First-principles data

1. InSbSTe2 (Pm): MACE-MPA-0 (machine-learned potential) (remark: without LO-TO splitting) highest zone-center phonon 218 cm⁻¹
2. KLaTi2O6 (Amm2), +2% uniaxial strain along [001]: DFT (PBE) (remark: without LO-TO splitting) highest zone-center phonon 715 cm⁻¹
3. BiO₂Y₂ (I4/mmm), +1.5% (001) biaxial strain, out-of-plane dimension fixed: DFT (PBEsol) (remark: without LO-TO splitting) highest zone-center phonon 513 cm⁻¹
4. TiW (Cmmm): DFT (PBE) (remark: without LO-TO splitting) highest zone-center phonon 231 cm⁻¹
5. cubic S₂Ti, +2.25% (001) biaxial strain, out-of-plane dimension fixed: GFN1-xTB (tight binding) (remark: without LO-TO splitting) highest zone-center phonon 323 cm⁻¹
6. fluorite O₂Zr, external pressure of 8 GPa: DFT (PBEsol) (remark: without LO-TO splitting) highest zone-center phonon 596 cm⁻¹; vs experiment: O2Zr (monoclinic, P21/c) at ambient pressure: highest zone-centre phonon = 757 cm⁻¹ (highest Raman-active mode, Raman spectroscopy)
7. cubic perovskite F₃MgRb (Pm-3m): DFT (PBEsol) (remark: without LO-TO splitting) highest zone-center phonon 402 cm⁻¹
8. MgN₂Sn (P3m1): DFT (PBEsol) (remark: without LO-TO splitting) highest zone-center phonon 662 cm⁻¹
9. MgSr (Pm-3m), external pressure of 4 GPa: PET-MAD-S 1.6 (machine-learned potential) (remark: without LO-TO splitting) highest zone-center phonon 208 cm⁻¹
10. In4SeS3 (P3m1): PET-OMat-S+D3(BJ) (machine-learned potential) (remark: without LO-TO splitting) highest zone-center phonon 285 cm⁻¹
11. BrNTi₂ (P-6m2): DFT (PBEsol) (remark: without LO-TO splitting) highest zone-center phonon 442 cm⁻¹
12. MoS₄W, nanosheet: DFT (PBE) (remark: without LO-TO splitting) highest zone-center phonon 447 cm⁻¹